Calculated properties

When the reaction N2H4* + F* → NH2NH* + HF* on Mo(110) precovered with 10.7 F per nm² (1.12 nm² cell) is calculated with harmonic transition-state theory on r²SCAN+rVV10//rev-vdW-DF2 (remark: the same calculation in rev-vdW-DF2 missed its lab check on clean surfaces' barriers; an adsorbed state may be short-lived; the layer has a lower arrangement that the search missed; the layer rearranges into a higher form than its reference, and a lower one may exist), the log₁₀(k_−1/s⁻¹), reverse step, per site with θ = 1 for each reacting adsorbate, T = 300 °C is 6.4.
When the reaction Mo(CO)6* → Mo(CO)5* + CO* on Si-terminated tetragonal MoSi2(112) precovered with 2.4 Cl per nm² (slab area 1.65 × 10⁻¹⁴ cm² per cell) is calculated with harmonic transition-state theory on RPBE//rev-vdW-DF2, the log₁₀(k_−1/s⁻¹), reverse step, per site with θ = 1 for each reacting adsorbate, T = 300 °C is -1.8 and the log10 of the probability of reaction per impinging gas molecule at 300 °C, provided the layer does not block it is -24.9.
We ran harmonic transition-state theory on optB88-vdW//rev-vdW-DF2 on the surface reaction HI(ads) → H(ads) + I(ads) on Si-terminated TaSi2(10-12) (remark: the same calculation in rev-vdW-DF2 missed its lab check on barriers; the surface itself rearranges) and found that its log₁₀(k_−1/s⁻¹), reverse step, per site with θ = 1 for each reacting adsorbate, T = 300 °C is -1.0.
We ran harmonic transition-state theory on RPBE//rev-vdW-DF2 on the elementary step SiClF3* + * → SiF3* + Cl* on CoSi2(111) with Si termination and found that its log₁₀(k_−1/s⁻¹), reverse step, per site with θ = 1 for each reacting adsorbate, T = 300 °C is -1.7 and its log10 of the reaction probability per gas-surface collision at 300 °C is -16.2.
We ran harmonic transition-state theory on RPBE//rev-vdW-DF2 on the reaction [CH3][N]1[SiH]2[N]([CH3])[C]12[CH3]* → cyclo[C(CH3)(NCH3)N(CH3)SiH]* on Ir(111) (remark: a bond is so stretched that an adsorbate may be little more than its pieces; it probably has a faster way to split; further bonds break past the saddle) and found that its log₁₀ of the backward rate constant kb (s⁻¹) at 300 °C is 12.9.
When the reaction HCHO* → CH2* + O* on Si-terminated PtSi(011) (axes b < a < c) is calculated with harmonic transition-state theory on optB88-vdW//rev-vdW-DF2 (remark: the same calculation in rev-vdW-DF2 missed its lab check on barriers; the surface itself rearranges), the log₁₀(k_−1/s⁻¹), reverse step, per site with θ = 1 for each reacting adsorbate, T = 300 °C is 5.8.
We ran harmonic transition-state theory on optB88-vdW//rev-vdW-DF2 on the reaction Ru(PhEt)(chd)* + O* → Ru(cyclo[CH2CHCHCHCHCH])(PhEt)* + OH* on Ru(10-15) (PhEt: ethylbenzene, chd: 1,3-cyclohexadiene) (remark: the same calculation in rev-vdW-DF2 missed its lab check on barriers; the barrier may be far too high, as the path may not begin at the reactant's lowest pose) and found that its log₁₀(k_−1/s⁻¹), reverse step, per site with θ = 1 for each reacting adsorbate, T = 300 °C is -0.3.
When the reaction Mo(NH)Cl4* + H* → Mo(NH)Cl3* + HCl* on Mo/N-terminated β-Mo2N(001) is calculated with harmonic transition-state theory on optB88-vdW//rev-vdW-DF2 (remark: the same calculation in rev-vdW-DF2 missed its lab check on barriers; the program warned about an electronic state; close to its periodic image, so may depend on the cell's size; only an estimate, as no saddle converged), the log₁₀(k_−1/s⁻¹), reverse step, per site with θ = 1 for each reacting adsorbate, T = 300 °C is -2.6.
We ran harmonic transition-state theory on rev-vdW-DF2 on Co(CO)(NO)* dissociation into Co(CO)* and NO* on Co(0001) (remark: this method missed its lab check on barriers) and found that its log₁₀(k_−1/s⁻¹), reverse step, per site with θ = 1 for each reacting adsorbate, T = 300 °C is 11.2.
When the reaction Ni(Me-amd)2* → Ni(Me-amd)* + Me-amd* on Al/Ni-terminated NiAl(110) precovered with 4.9 CN per nm² (1.64 nm² cell, Me-amd: N,N'-dimethylacetamidinate) is calculated with harmonic transition-state theory on optB88-vdW//rev-vdW-DF2 (remark: the same calculation in rev-vdW-DF2 missed its lab check on clean surfaces' barriers; the saddle has no imaginary mode on a rigid slab; the barrier may be too low, as DFT didn't follow the whole path; may be too fast, as any rise to the separated fragments isn't counted), the log₁₀(k_−1/s⁻¹), reverse step, per site with θ = 1 for each reacting adsorbate, T = 300 °C is -1.7.
When the reaction CHNH2* → NH2* + CH* on Si-terminated NbSi2(10-12) is calculated with harmonic transition-state theory on optB88-vdW//rev-vdW-DF2 (remark: the same calculation in rev-vdW-DF2 missed its lab check on barriers), the log₁₀(k_−1/s⁻¹), reverse step, per site with θ = 1 for each reacting adsorbate, T = 300 °C is -6.9.
When the surface dissociation step AlFI2* + * → AlFI* + I* on Al/Co-terminated CoAl(110) is calculated with harmonic transition-state theory on rev-vdW-DF2 (remark: this method missed its lab check on barriers; a bond is so stretched that an adsorbate may be little more than its pieces), the log₁₀(k_−1/s⁻¹), reverse step, per site with θ = 1 for each reacting adsorbate, T = 300 °C is 7.1.